DFT results

compound & space group & case & functional & remark & result \\
\hline
tantalum(IV) sulfide & - & 2D slab & DFT-r2SCAN & - & D(E) averaged from about 0.2 eV below to about 0.2 eV above E_F 0.767 states/eV per atom; mean in-plane stiffness (2D Young's modulus) 112.5 N/m \\
Cu3SbSe4 & I-42m & - & DFT-PBEsol & - & D(E) averaged from about 0.2 eV below to about 0.2 eV above E_F 0.325 states/eV per atom \\
TaTi3Si4 & Pmmm & +1.6% uniaxial strain along [100] & DFT-PBE & - & D(E) averaged from about 0.2 eV below to about 0.2 eV above E_F 0.592 states/eV per atom \\
IrZn & P6₃/mmc & on the lattice of IrSn & DFT-PBE & doubtful & D(E) averaged from about 0.2 eV below to about 0.2 eV above E_F 1.445 states/eV per atom; ⟨v_F⟩ 2.968 10⁵ m/s \\
WMo₂ & C2/m & +5.4% shear strain between [010] and [001] & optB88-vdW & - & D(E) averaged from about 0.2 eV below to about 0.2 eV above E_F 0.583 states/eV per atom \\
Ca₂HgSb & Fm3̄m & - & DFT-PBE & - & D(E) averaged from about 0.2 eV below to about 0.2 eV above E_F 0.755 states/eV per atom; ⟨v_F⟩ 5.610 10⁵ m/s \\
RuCoAl₂ & P4/mmm & - & DFT-PBEsol & - & D(E) averaged from about 0.2 eV below to about 0.2 eV above E_F 0.604 states/eV per atom; ⟨v_F⟩ 4.007 10⁵ m/s \\
GeSi3C3Sn & Pm & - & DFT (LDA) & - & D(E) averaged from about 0.2 eV below to about 0.2 eV above E_F 0.112 states/eV per atom \\
D023 HfAl3 & I4/mmm & - & DFT-PBEsol & - & D(E) averaged from about 0.2 eV below to about 0.2 eV above E_F 0.284 states/eV per atom \\
PbSi₃C₂Ge₂ & P3m1 & - & DFT-PBEsol & - & D(E) averaged from about 0.2 eV below to about 0.2 eV above E_F 0.220 states/eV per atom \\
Rh & Fm-3m & - & DFT-PBE & - & D(E) averaged from about 0.2 eV below to about 0.2 eV above E_F 1.404 states/eV per atom; ⟨v_F⟩ 5.784 10⁵ m/s \\
HfCrCN & R3m & on the lattice of HfWCN & DFT-PBE & - & D(E) averaged from about 0.2 eV below to about 0.2 eV above E_F 0.438 states/eV per atom; ⟨v_F⟩ 2.938 10⁵ m/s; spin polarization near E_F 58.31 %; max. atomic spin moment m_s 2.401 Bohr magnetons \\
Sc₃NiC₄ & Immm & - & optB86b-vdW & - & D(E) averaged from about 0.2 eV below to about 0.2 eV above E_F 0.269 states/eV per atom \\
tungsten diarsenide & C2/m & - & DFT-PBE & - & D(E) averaged from about 0.2 eV below to about 0.2 eV above E_F 0.395 states/eV per atom \\
TiMoN₂ & Pmm2 & -1% biaxial strain in the (100) plane & DFT-PBEsol & doubtful & D(E) averaged from about 0.2 eV below to about 0.2 eV above E_F 0.070 states/eV per atom \\
LiCaSn₂ & F4̄3m & - & DFT-PBE & - & D(E) averaged from about 0.2 eV below to about 0.2 eV above E_F 0.478 states/eV per atom; ⟨v_F⟩ 5.658 10⁵ m/s \\